Calculated properties

Crystal & System & Theory & Remark & Defect-induced shift of the same atom's O K-edge onset [eV] & Centre-of-gravity shift of the O K-edge absorption spectrum with respect to the same atom in the defect-free cell [eV] \\
\hline
InGaZnO4 (amorphous) & O atom (neighbours Zn at 1.94 Å (which has 4 O), Zn at 1.95 Å (4 O), Zn at 2.06 Å (5 O), In at 2.51 Å (6 O); 3.32 Å from the defect) at an O vacancy (charge 0; the missing O was bonded to 2 In and 2 Zn; nearest metals In at 1.7 Å, Zn at 1.8 Å, In at 2.4 Å, Ga at 3.0 Å and Zn at 3.5 Å) & LAK with a full core hole on r2SCAN geometries & such values missed their lab check; a learned potential made the glass; includes a lasting rearrangement of the glass & -0.63 & -0.46 \\